Calculated properties

According to HSE06+rVV10 on r2SCAN+rVV10 geometries, Mg single atom + V_S(top) in free-standing 1T-TiS2 monolayer (remark: the same calculation in r2SCAN+rVV10 missed its lab check) has a transition-state energy for penetration relative to the free atom of -0.27 eV and a relative energy of the pass-through transition state (zero: adatom on pristine sheet) of 2.07 eV.